crystal	space group	case	method	remark	result
BHF2* → BHF* + F* on Ru(0001)	-	-	harmonic transition-state theory on r²SCAN+rVV10//rev-vdW-DF2	the same calculation in rev-vdW-DF2 missed its lab check on barriers; a reactant or product has no intact minimum	log10 of the forward rate constant in s⁻¹ (200 °C) 5.0; log10 of the forward rate constant in s⁻¹ (300 °C) 6.3; log10 of the forward rate constant in s⁻¹ (400 °C) 7.3; log10 of the reaction probability per collision from the gas (300 °C) 0.0
amorphous Ga-Zn-O with Ga:Zn = 2:1	-	Ga atom (bonded to 4 O at 1.79 to 1.90 Å), defect-free, melt-quenched sample 1	r²SCAN with semicore states	such values missed their lab check; a learned potential made the glass	quadrupole coupling C_Q of ⁷¹Ga -22.1 MHz
monoclinic HfO2	-	substitutional Ru impurity at the Hf site, spin magnetic moments of 3 and 2 μB in charge states +1 and 0, respectively	HISS	the host also self-traps holes; such values missed their lab check	emission width at 0 K (hole capture at charge 0) 0.51 eV
Ru2Al3	I4/mmm	randomly placed Al vacancies, 6.0 per 100 lattice sites, or 10% of the Al sites, atoms at rest, averaged over directions	r²SCAN + Kubo-Greenwood on PBEsol geometries	not checked against measurements	residual resistivity 99.2 μΩ cm; residual resistivity per defect concentration 17 μΩ cm per % of sites
Al3Ni intermetallic	Pnma, No. 62	anti-site disordering, degree of long-range order η = 0.75, 1 for perfect order, 0 for a random alloy	r²SCAN on PBEsol geometries	-	density of states at the Fermi level 0.31 states/(eV atom); energy above the perfect crystal 0.117 eV/atom
gaseous ReO3(OMe)	-	name: methoxotrioxorhenium	B2GP-PLYP-D3(BJ)//ωB97X-D3(BJ)	not checked against measurements; spin-contaminated	vertical ionization energy 12.09 eV
amorphous In-Ga-Zn oxide (In:Ga:Zn = 1:3:6)	-	O atom (of a hydroxyl; neighbours Zn at 1.97 Å (which has 4 O), In at 2.15 Å (5 O); H at 0.970 Å; 0.97 Å from the defect) at interstitial H (charge +1; as a hydroxyl; nearest metals Zn at 2.5 Å, In at 2.5 Å, Zn at 2.8 Å, In at 2.8 Å and Zn at 2.8 Å)	DFT-r2SCAN	not checked against measurements; a learned potential made the glass; without the cell's charged background, about 0.2 eV higher per unit of positive charge; with the core hole its sign may differ	initial-state O 1s binding-energy shift (relative to its element's mean in the defect-free film) 0.14 eV; initial-state O 1s binding-energy shift (relative to the same atom without the defect) 0.83 eV
Bi on Ti's site in amorphous Ti42C17N41	-	mean over sites	RPBE on r²SCAN geometries	not checked against measurements; a learned potential made the glass	substitution energy (against bulk Bi and bulk Ti) 6.52 eV
Pca2₁ Hf0.5Zr0.5O2 with 3.12% Ca on cation sites, compensated by vacancies on 1.56% of O sites	-	lattice-matched to the polar phase's (001) plane under +2% biaxial strain, own minimum-energy orientation, cation disorder from a single Zr16Hf15CaO63 SQS	DFT-PBEsol	not checked against measurements	computed band gap (counting any defect levels) 3.60 eV
Ir	Fm-3m	in shear on (111) along [11-2], other stresses relaxed	DFT-r2SCAN	past the first instability in r2SCAN	distance between the Ir-Ir neighbours that the load stretches most (at 12.2% shear strain) 2.896 Å; distance between the Ir-Ir neighbours that the load stretches most (at 14% shear strain) 2.927 Å; distance between the Ir-Ir neighbours that the load stretches most (at 15% shear strain) 2.946 Å; distance between the Ir-Ir neighbours that the load stretches most (at 17.5% shear strain) 2.993 Å
second intermediate in the aqueous cleavage of the Si-N bond of Si(OH)3-NHSiH3 (a cluster model of silicon nitride) by OH⁻ with N(CH3)4⁺	-	3 further explicit waters, etchant at 1 mol/L, its parts already together, associative path; at this point: adduct	ωB97M-V/SMD//B3LYP-D4	-	Si-N Wiberg bond order (bond to the leaving group) 0.36; intrinsic atomic orbital charge on the central Si 1.85 e; intrinsic atomic orbital charge on the leaving N -0.94 e
Al/Ta co-substituted Pca2₁ Hf0.5Zr0.5O2 (Al on 12.5% of cation sites, Ta on 12.5% of cation sites)	-	fully relaxed, one Hf12Zr12Al4Ta4O64 SQS, uniform shift-across (SA) switching path through Pbcm, O passing through the cation planes	HSE06 on r²SCAN+rVV10 geometries	not checked against measurements	switching barrier 188.5 meV per formula unit